Crystal; System; Method; Remark; Core-level Ag 3d5/2 binding energy (from the Fermi level, calibrated to one measured line) [eV]; Core-level Ag 3d5/2 binding-energy shift (relative to the substrate's own line) [eV]
bare Ag(111); "surface Ag atom (bonded to 9 Ag, and to Ti of the adsorbate; level with the adsorbate-free surface's top heavy atom; one of 2 alike) beside the adsorbed product of the step TiCl4 → TiCl3* + Cl*, coverage 0.87 per nm²"; PBEsol ΔSCF on r²SCAN+rVV10 geometries; "its lab check passed, but had no case like this; the product may have lower forms"; 368.19; -0.12